crystal & theory & remark & work of separation [J/m²] \\
\hline
NiSi2 (110) (Fm-3m) on top of CaZrO3 (010) (Pnma) & r2SCAN+rVV10 & this method failed a lab check: work of separation & 1.20 \\